Calculations on Hg2Be3S2Se3 (R3m) with PET-OMat-S (machine-learned potential) yield a lowest Γ-point phonon frequency excluding acoustic modes (imaginary reported as negative) of 23.11 cm-1.